Relaxed structures from a DFT study of trisilylamine adsorbed on hydroxylated monoclinic HfO2(-111), with 2.3 terminal OH, 2.3 bridging OH and 2.3 H2O per nm²

They can include metastable forms and reference structures, such as a clean host or a free molecule. Learned potentials proposed many of the starting structures, and made any amorphous part.

A slab (H33Hf36NO84Si3), relaxed in r2SCAN+rVV10 with the first 54 atoms held:
157
Lattice="11.8704 0 0 -4.9449 11.0328 0 0 0 32" pbc="T T F"
H 5.781 0.335 5.001
H 0.175 4.016 5.002
H 6.436 7.677 5
H 2.74 1.61 5.149
H 3.403 8.965 5.148
O 3.085 2.509 5.249
H 2.27 3.106 5.204
H 9.008 5.277 5.155
O -2.521 6.178 5.25
H 8.532 6.772 5.204
O 3.746 9.864 5.249
H 2.93 10.46 5.204
O 6.57 0.337 5.549
O 7.226 7.679 5.548
O 0.965 4.016 5.55
H 7.351 2.435 5.778
H 1.745 6.111 5.779
H -3.86 9.795 5.774
O 7.866 3.129 6.224
O 2.26 6.805 6.224
O -3.345 10.486 6.223
O 10.631 0.476 6.784
O 5.026 4.154 6.785
O -0.58 7.831 6.784
O 4.208 0.469 6.934
O -1.397 4.146 6.936
O 4.867 7.824 6.936
Hf 9.511 2.274 7.338
Hf 3.906 5.952 7.338
Hf -1.699 9.63 7.337
Hf 3.778 2.548 7.42
Hf -1.828 6.225 7.42
Hf 4.438 9.903 7.42
O 8.237 0.675 7.487
O 2.632 4.353 7.487
O -2.974 8.031 7.483
Hf 6.253 0.118 7.598
O 1.75 1.951 7.561
Hf 0.649 3.796 7.598
O 8.016 5.628 7.565
Hf 6.913 7.473 7.598
O 2.41 9.307 7.561
Hf 0.501 0.396 7.899
Hf 6.766 4.074 7.9
Hf 1.161 7.751 7.899
O 5.815 2.093 8.199
O 0.21 5.771 8.199
O 6.476 9.449 8.198
O -0.583 2.231 8.48
O 5.682 5.909 8.48
O 0.077 9.586 8.479
O 8.479 3.11 8.806
O 2.873 6.789 8.806
O -2.731 10.466 8.805
O 3.742 2.849 9.463
O -1.857 6.538 9.457
O 4.397 10.204 9.451
O 6.621 0.159 9.837
O 1.022 3.858 9.84
O 7.27 7.51 9.844
O 0.202 0.3 10.016
O 6.468 3.979 10.027
O 0.866 7.638 10.03
Hf 5.464 1.996 10.36
Hf -0.139 5.671 10.354
Hf 6.119 9.35 10.35
O -1.413 4.097 10.544
O 4.205 0.41 10.586
Hf -0.269 2.307 10.601
O 4.867 7.766 10.621
Hf 0.399 9.642 10.613
Hf 5.985 5.979 10.678
O 9.655 1.696 10.84
Hf 8.503 3.504 10.803
O 4.03 5.358 10.807
Hf 2.913 7.156 10.829
O -1.555 9.028 10.829
Hf -2.699 10.842 10.795
Hf 8.393 0.11 11.026
Hf 2.799 3.778 11.048
Hf -2.826 7.452 11.024
O 1.77 1.815 11.371
O 8.013 5.501 11.4
O 2.449 9.147 11.394
O -3.98 9.292 11.543
O 7.236 1.951 11.565
O 1.622 5.616 11.617
O 5.164 10.275 11.916
O 4.532 2.919 11.954
O -1.123 6.526 11.954
O -0.192 2.808 12.595
O 0.445 10.034 12.605
O 5.938 6.251 12.728
O 8.832 3.571 12.927
O -2.365 10.897 12.901
O 3.292 7.198 12.996
O 8.038 0.015 13.154
O 2.498 3.712 13.188
O -3.176 7.379 13.162
Hf 1.483 1.712 13.47
Hf 7.72 5.394 13.524
Hf 2.152 9.051 13.506
O 0.226 0.164 13.666
O 0.847 7.514 13.673
Hf 7.605 1.974 13.788
Hf 1.968 5.667 13.802
Hf -3.615 9.344 13.752
O 5.62 1.392 13.883
O 6.259 8.809 13.938
Hf 5.132 10.636 13.932
Hf 4.502 3.164 14.013
O 6.517 3.8 13.963
Hf -1.141 6.935 13.951
Hf -1.279 3.528 14.079
O 0.041 5.152 14.14
Hf -0.617 10.854 14.059
Hf 4.998 7.28 14.315
O 9.652 1.672 14.41
O -1.572 8.988 14.419
O 3.198 1.593 14.583
O -2.367 5.327 14.618
O 3.884 9.093 14.627
O 4.035 5.21 14.782
O 6.85 6.459 15.135
O 0.326 2.507 15.16
O 1 9.957 15.179
H 2.487 6.798 15.386
H 0.979 3.073 15.612
H 7.375 7.153 15.564
H 1.532 10.631 15.644
O 7.335 1.523 15.81
O 1.949 4.574 15.83
O -3.876 9.259 15.807
H 11.307 0.746 15.982
H -0.079 8.31 16.018
O 5.956 10.895 16.038
H 6.725 10.258 16.146
H 5.998 2.356 16.214
O 5.085 2.77 16.157
O -0.373 7.391 16.166
H 8.132 1.509 16.349
H 1.166 4.813 16.337
Si 3.273 5.682 16.375
H -3.087 9.241 16.355
H 0.41 6.962 16.542
N 4.559 7.043 16.622
H 5.008 3.519 16.77
H 2.428 8.668 16.901
H 6.365 5.05 17.22
H 3.973 4.676 17.256
H 2.337 6.231 17.466
Si 3.749 8.368 17.488
H 4.6 9.574 17.476
Si 5.85 6.368 17.643
H 6.966 7.344 17.724
H 3.551 7.982 18.907
H 5.309 6.203 19.017

A slab (H33Hf36NO84Si3), relaxed in r2SCAN+rVV10 with the first 54 atoms held:
157
Lattice="11.8704 0 0 -4.9449 11.0328 0 0 0 32" pbc="T T F"
H 5.781 0.335 5.001
H 0.175 4.016 5.002
H 6.436 7.677 5
H 2.74 1.61 5.149
H 3.403 8.965 5.148
O 3.085 2.509 5.249
H 2.27 3.106 5.204
H 9.008 5.277 5.155
O -2.521 6.178 5.25
H 8.532 6.772 5.204
O 3.746 9.864 5.249
H 2.93 10.46 5.204
O 6.57 0.337 5.549
O 7.226 7.679 5.548
O 0.965 4.016 5.55
H 7.351 2.435 5.778
H 1.745 6.111 5.779
H -3.86 9.795 5.774
O 7.866 3.129 6.224
O 2.26 6.805 6.224
O -3.345 10.486 6.223
O 10.631 0.476 6.784
O 5.026 4.154 6.785
O -0.58 7.831 6.784
O 4.208 0.469 6.934
O -1.397 4.146 6.936
O 4.867 7.824 6.936
Hf 9.511 2.274 7.338
Hf 3.906 5.952 7.338
Hf -1.699 9.63 7.337
Hf 3.778 2.548 7.42
Hf -1.828 6.225 7.42
Hf 4.438 9.903 7.42
O 8.237 0.675 7.487
O 2.632 4.353 7.487
O -2.974 8.031 7.483
Hf 6.253 0.118 7.598
O 1.75 1.951 7.561
Hf 0.649 3.796 7.598
O 8.016 5.628 7.565
Hf 6.913 7.473 7.598
O 2.41 9.307 7.561
Hf 0.501 0.396 7.899
Hf 6.766 4.074 7.9
Hf 1.161 7.751 7.899
O 5.815 2.093 8.199
O 0.21 5.771 8.199
O 6.476 9.449 8.198
O -0.583 2.231 8.48
O 5.682 5.909 8.48
O 0.077 9.586 8.479
O 8.479 3.11 8.806
O 2.873 6.789 8.806
O -2.731 10.466 8.805
O 3.739 2.856 9.458
O -1.857 6.548 9.453
O 4.411 10.223 9.456
O 6.62 0.169 9.837
O 1.016 3.838 9.833
O 7.287 7.532 9.842
O 0.205 0.296 10.019
O 6.465 3.968 10.023
O 0.862 7.649 10.027
Hf 5.465 1.993 10.353
Hf -0.139 5.672 10.355
Hf 6.125 9.356 10.358
O 4.206 0.411 10.578
Hf -0.275 2.299 10.609
O -1.406 4.089 10.568
Hf 6.003 5.978 10.616
O 4.862 7.77 10.561
Hf 0.403 9.655 10.643
O 9.648 1.687 10.836
Hf 8.507 3.492 10.806
O 4.054 5.353 10.84
Hf 2.906 7.165 10.804
Hf -2.688 10.854 10.812
O -1.55 9.048 10.867
Hf 8.39 0.102 11.039
Hf 2.785 3.777 11.037
Hf -2.812 7.459 11.035
O 1.746 1.815 11.388
O 8.042 5.489 11.372
O 2.447 9.168 11.364
O 7.228 1.941 11.575
O 1.635 5.604 11.562
O -3.955 9.324 11.575
O 4.478 2.857 11.946
O -1.121 6.538 11.934
O 5.156 10.253 11.937
O -0.237 2.708 12.636
O 6.053 6.409 12.607
O 0.467 10.062 12.653
O 8.853 3.566 12.936
O 3.262 7.244 12.922
O -2.315 11.029 13.011
O 8.028 0.017 13.193
O 2.444 3.675 13.207
O -3.183 7.36 13.173
Hf 1.431 1.743 13.497
Hf 7.765 5.408 13.495
Hf 2.164 9.05 13.495
O 6.466 3.857 13.619
O 0.233 0.153 13.749
O 0.876 7.487 13.653
Hf 7.609 2.004 13.785
Hf 2.005 5.686 13.797
Hf -3.591 9.346 13.787
Hf 4.524 3.319 13.944
O 6.305 8.784 13.94
O 0.049 5.084 14.031
Hf -1.118 6.917 13.959
Hf 5.136 10.596 13.965
O 5.605 1.458 14.106
Hf -1.286 3.529 14.13
Hf 5.012 7.22 14.087
Hf -0.578 10.843 14.193
O 9.644 1.604 14.417
O 4.069 5.311 14.395
O -1.56 8.957 14.365
O -2.377 5.322 14.623
O 3.904 8.997 14.624
O 3.149 1.746 14.87
O 0.304 2.552 15.2
O 6.63 6.282 15.19
O 1.078 9.823 15.16
H 7.162 6.922 15.69
O 7.541 2.541 15.779
O 1.892 6.053 15.817
O -3.877 9.156 15.829
H 0.868 2.981 15.865
H 1.484 10.216 15.94
H 6.19 3.11 16.122
O 5.271 3.568 16.062
H 5.473 4.517 16.088
O -0.412 7.113 16.093
O 5.881 10.674 16.109
H 11.186 0.537 16.194
H 0.497 6.659 16.16
H -0.217 8.059 16.174
H 6.691 10.069 16.161
H -1.069 11.03 16.152
H 8.185 2.21 16.406
H 2.548 5.725 16.436
H -3.097 9.255 16.383
Si 2.978 1.433 16.573
H 1.81 0.532 16.783
H 2.311 2.786 16.825
H 6.327 0.122 17.48
N 4.102 1.56 17.902
Si 5.104 0.222 18.334
H 3.58 4.16 18.261
H -0.54 9.946 18.293
Si 4.283 3.003 18.859
H 5.725 3.33 19.007
H 5.592 0.455 19.718
H 3.734 2.794 20.225

A slab (H33Hf36NO84Si3), relaxed in r2SCAN+rVV10 with the first 54 atoms held:
157
Lattice="11.8704 0 0 -4.9449 11.0328 0 0 0 32" pbc="T T F"
H 5.781 0.335 5.001
H 0.175 4.016 5.002
H 6.436 7.677 5
H 2.74 1.61 5.149
H 3.403 8.965 5.148
O 3.085 2.509 5.249
H 2.27 3.106 5.204
H 9.008 5.277 5.155
O -2.521 6.178 5.25
H 8.532 6.772 5.204
O 3.746 9.864 5.249
H 2.93 10.46 5.204
O 6.57 0.337 5.549
O 7.226 7.679 5.548
O 0.965 4.016 5.55
H 7.351 2.435 5.778
H 1.745 6.111 5.779
H -3.86 9.795 5.774
O 7.866 3.129 6.224
O 2.26 6.805 6.224
O -3.345 10.486 6.223
O 10.631 0.476 6.784
O 5.026 4.154 6.785
O -0.58 7.831 6.784
O 4.208 0.469 6.934
O -1.397 4.146 6.936
O 4.867 7.824 6.936
Hf 9.511 2.274 7.338
Hf 3.906 5.952 7.338
Hf -1.699 9.63 7.337
Hf 3.778 2.548 7.42
Hf -1.828 6.225 7.42
Hf 4.438 9.903 7.42
O 8.237 0.675 7.487
O 2.632 4.353 7.487
O -2.974 8.031 7.483
Hf 6.253 0.118 7.598
O 1.75 1.951 7.561
Hf 0.649 3.796 7.598
O 8.016 5.628 7.565
Hf 6.913 7.473 7.598
O 2.41 9.307 7.561
Hf 0.501 0.396 7.899
Hf 6.766 4.074 7.9
Hf 1.161 7.751 7.899
O 5.815 2.093 8.199
O 0.21 5.771 8.199
O 6.476 9.449 8.198
O -0.583 2.231 8.48
O 5.682 5.909 8.48
O 0.077 9.586 8.479
O 8.479 3.11 8.806
O 2.873 6.789 8.806
O -2.731 10.466 8.805
O 3.737 2.846 9.459
O -1.866 6.524 9.46
O 4.398 10.199 9.46
O 6.619 0.161 9.839
O 1.013 3.84 9.839
O 7.278 7.516 9.841
O 0.205 0.291 10.021
O 6.47 3.972 10.023
O 0.865 7.647 10.022
Hf 5.462 1.995 10.36
Hf -0.142 5.671 10.36
Hf 6.121 9.348 10.359
O 4.206 0.414 10.606
Hf -0.265 2.292 10.617
O -1.399 4.092 10.607
Hf 5.999 5.972 10.632
O 4.867 7.769 10.612
Hf 0.396 9.646 10.617
O 9.646 1.683 10.811
Hf 8.509 3.486 10.809
O 4.04 5.361 10.814
Hf 2.906 7.162 10.813
O -1.565 9.037 10.811
Hf -2.7 10.84 10.807
Hf 8.393 0.102 11.038
Hf 2.788 3.778 11.039
Hf -2.817 7.455 11.038
O 1.77 1.803 11.395
O 8.036 5.483 11.399
O 2.433 9.157 11.398
O 7.232 1.94 11.572
O 1.629 5.616 11.575
O -3.979 9.292 11.572
O 4.516 2.931 11.938
O -1.089 6.602 11.941
O 5.177 10.285 11.939
O -0.251 2.639 12.631
O 0.41 9.991 12.628
O 6.012 6.313 12.651
O 8.832 3.54 12.941
O -2.378 10.894 12.937
O 3.235 7.22 12.956
O 8.037 0.003 13.18
O 2.424 3.668 13.186
O -3.17 7.354 13.186
Hf 1.48 1.697 13.522
Hf 7.747 5.376 13.525
Hf 2.138 9.057 13.525
Hf 7.592 1.964 13.803
Hf 1.996 5.638 13.803
Hf -3.614 9.321 13.791
O 0.237 0.138 13.864
O 5.607 1.407 13.885
O 6.509 3.815 13.901
O 0.009 5.087 13.91
O 0.9 7.492 13.867
O 6.264 8.767 13.914
Hf 4.469 3.219 13.971
Hf -1.13 6.901 13.973
Hf 5.128 10.584 13.969
Hf -1.273 3.5 14.097
Hf 4.985 7.182 14.137
Hf -0.612 10.854 14.094
O 9.632 1.625 14.489
O 4.043 5.269 14.457
O -1.572 8.974 14.477
O 3.219 1.617 14.631
O -2.376 5.303 14.633
O 3.878 9.004 14.628
O 0.383 2.648 15.2
O 6.721 6.374 15.2
O 1.046 10.016 15.195
H 7.237 7.131 15.539
H 0.901 3.347 15.637
H 1.56 10.73 15.618
O 7.242 1.631 15.841
O -3.93 9.052 15.84
O 1.676 5.392 15.852
H 11.124 0.479 16.247
H 5.939 2.567 16.188
O 5.122 3.162 16.158
H 0.366 6.32 16.201
O -0.444 6.92 16.162
H 6.634 10.014 16.195
O 5.827 10.614 16.159
H 5.451 4.056 16.343
H -0.093 7.816 16.264
H 8.027 1.651 16.396
H 2.467 5.385 16.399
H 4.333 7.004 16.377
H -3.131 9.037 16.373
H 7.785 4.222 16.943
H 8.205 6.523 17.631
H 6.07 8.146 17.598
Si 5.068 7.069 17.684
Si 7.503 5.264 17.96
N 5.787 5.561 18.121
H 3.472 4.385 18.577
H 4.001 7.383 18.669
H 5.499 3.156 19.139
Si 4.847 4.484 19.128
H 7.993 4.754 19.269
H 4.759 4.996 20.519

A slab (H33Hf36NO84Si3), relaxed in r2SCAN+rVV10 with the first 54 atoms held:
157
Lattice="11.8704 0 0 -4.9449 11.0328 0 0 0 32" pbc="T T F"
H 5.781 0.335 5.001
H 0.175 4.016 5.002
H 6.436 7.677 5
H 2.74 1.61 5.149
H 3.403 8.965 5.148
O 3.085 2.509 5.249
H 2.27 3.106 5.204
H 9.008 5.277 5.155
O -2.521 6.178 5.25
H 8.532 6.772 5.204
O 3.746 9.864 5.249
H 2.93 10.46 5.204
O 6.57 0.337 5.549
O 7.226 7.679 5.548
O 0.965 4.016 5.55
H 7.351 2.435 5.778
H 1.745 6.111 5.779
H -3.86 9.795 5.774
O 7.866 3.129 6.224
O 2.26 6.805 6.224
O -3.345 10.486 6.223
O 10.631 0.476 6.784
O 5.026 4.154 6.785
O -0.58 7.831 6.784
O 4.208 0.469 6.934
O -1.397 4.146 6.936
O 4.867 7.824 6.936
Hf 9.511 2.274 7.338
Hf 3.906 5.952 7.338
Hf -1.699 9.63 7.337
Hf 3.778 2.548 7.42
Hf -1.828 6.225 7.42
Hf 4.438 9.903 7.42
O 8.237 0.675 7.487
O 2.632 4.353 7.487
O -2.974 8.031 7.483
Hf 6.253 0.118 7.598
O 1.75 1.951 7.561
Hf 0.649 3.796 7.598
O 8.016 5.628 7.565
Hf 6.913 7.473 7.598
O 2.41 9.307 7.561
Hf 0.501 0.396 7.899
Hf 6.766 4.074 7.9
Hf 1.161 7.751 7.899
O 5.815 2.093 8.199
O 0.21 5.771 8.199
O 6.476 9.449 8.198
O -0.583 2.231 8.48
O 5.682 5.909 8.48
O 0.077 9.586 8.479
O 8.479 3.11 8.806
O 2.873 6.789 8.806
O -2.731 10.466 8.805
O 3.74 2.847 9.46
O -1.867 6.524 9.459
O 4.398 10.203 9.461
O 6.619 0.161 9.84
O 1.013 3.839 9.84
O 7.279 7.516 9.839
O 0.204 0.293 10.022
O 6.47 3.969 10.022
O 0.866 7.648 10.022
Hf 5.463 1.994 10.361
Hf -0.144 5.671 10.359
Hf 6.121 9.351 10.36
O 4.206 0.414 10.604
Hf -0.266 2.294 10.626
O -1.4 4.091 10.607
Hf 6.001 5.969 10.617
O 4.865 7.769 10.605
Hf 0.396 9.648 10.617
O 9.646 1.683 10.815
Hf 8.511 3.483 10.813
O 4.041 5.36 10.813
Hf 2.904 7.162 10.809
O -1.563 9.039 10.812
Hf -2.701 10.841 10.807
Hf 8.393 0.101 11.042
Hf 2.788 3.778 11.039
Hf -2.817 7.457 11.037
O 1.771 1.806 11.393
O 8.037 5.48 11.397
O 2.432 9.16 11.399
O 7.233 1.937 11.577
O 1.626 5.614 11.574
O -3.978 9.295 11.57
O 4.515 2.922 11.943
O -1.09 6.605 11.939
O 5.174 10.283 11.942
O -0.254 2.641 12.643
O 6.014 6.317 12.628
O 0.414 10.001 12.631
O 3.227 7.216 12.941
O -2.374 10.895 12.939
O 8.841 3.539 12.954
O 8.039 -0.001 13.194
O 2.435 3.676 13.188
O -3.174 7.36 13.179
Hf 1.484 1.696 13.519
Hf 7.743 5.379 13.522
Hf 2.142 9.053 13.524
Hf 7.602 1.967 13.81
Hf 1.989 5.642 13.798
Hf -3.616 9.32 13.799
O 0.241 0.134 13.878
O 5.615 1.413 13.918
O 6.503 3.817 13.866
O 0.002 5.092 13.92
O 0.897 7.495 13.862
O 6.267 8.764 13.895
Hf 4.474 3.223 13.976
Hf -1.138 6.907 13.969
Hf 5.133 10.577 13.977
Hf -1.27 3.505 14.132
Hf 4.993 7.177 14.096
Hf -0.611 10.857 14.097
O 9.647 1.612 14.492
O 4.031 5.298 14.484
O -1.574 8.98 14.484
O 3.227 1.623 14.634
O 9.481 5.324 14.619
O 3.88 8.974 14.633
O 0.436 2.643 15.174
O 6.651 6.336 15.195
O 1.043 10.004 15.201
H 0.947 3.341 15.621
H 7.167 7.045 15.622
H 1.56 10.702 15.641
O -3.949 9.012 15.843
O 7.284 1.732 15.861
O 1.672 5.397 15.854
H 5.966 2.653 16.211
O 5.152 3.245 16.165
H 0.366 6.345 16.194
O -0.448 6.937 16.157
H 6.615 9.923 16.192
O 5.801 10.523 16.159
H 11.093 0.38 16.31
H 5.492 4.145 16.274
H -0.104 7.837 16.252
H 8.082 1.706 16.396
H 2.483 5.411 16.37
H -3.158 9.018 16.389
H -1.33 4.046 16.551
H 1.337 0.896 17.144
H 10.209 1.899 17.598
Si -1.136 3.271 17.816
N 0.51 3.155 18.316
Si 1.289 1.603 18.448
H 2.677 4.7 18.432
H 0.49 5.737 18.719
H 9.906 3.962 18.833
H 2.667 1.847 18.937
Si 1.315 4.539 18.998
H 0.571 0.734 19.415
H 1.464 4.383 20.468
